Calculated properties

initially bare Cu(110), after adsorbing 16.7 F per nm², 0.72 nm² cell by r²SCAN+rVV10 (remark: a rebuilt layer, which a real surface needn't reach; from a provisional projection) => initial-state average ICOHP of the back bonds to Cu left unbroken, for surface Cu that gains 1 added F neighbors -0.83 eV, mean ICOHP of the intact Cu–Cu back bonds after modification, for surface Cu bonded to 1 added F -0.84 eV